First-principles data

Task: estimate the DFT-PBEsol result for a (11-20) slab of HgSbAs in R3m, rhombohedral (film 9.7 angstroms in thickness).
Answer: electron affinity 4.0 eV

Task: estimate the HSE12 result for a (010)-oriented film of YLuO$_4$ (around 7 Å in thickness, indices relative to the ordered structure's axes, outermost Lu exchanged for Sc).
Answer: ionization potential 5.7 eV

Q: What does DFT-PBEsol give for a C substitutional on O (4-fold site) in Ga$_2$Ca$_2$O$_5$ in Ima2, orthorhombic (1 out of 20) (remark: doubtful: two programs disagree under PBEsol)?
A: The largest spin moment on one atom is 1.027 μB.

Task: estimate the rVV10 result for Sc3AlSe4Te2 in C2.
Answer: hole mass (harmonic mean over directions) 0.240 m_e

Task: estimate the PET-MAD-S 1.6 (machine-learned potential) result for ZnHg$_3$CdSe$_5$ in Imm2, orthorhombic (remark: without LO-TO splitting).
Answer: highest zone-center phonon frequency 200 cm⁻¹

Q: What does SG4 give for Nb4Si4Bi3Sb in I4mm (remark: doubtful: it includes the strain energy of another functional's geometry)?
A: The formation energy is -0.4 eV per atom.

Task: estimate the PET-MAD-S 1.6 (machine-learned potential) result for BiSn$_3$Cu$_2$Au$_2$ in P3m1, trigonal.
Answer: formation energy 0.0 eV per atom

Q: What does DFT-PBEsol give for Sr4Nb3SbO14 in Cm (remark: doubtful)?
A: The hole mass (harmonic mean over directions) is 1.728 m_e.